DFT results

- Zr3ScAu4 (space group I4mm, No. 107): rVV10 cell volume per atom 20.6 Å³/atom
- ZrPtZn2 (space group F-43m, No. 216): r2SCAN cell volume per atom 16.1 Å³/atom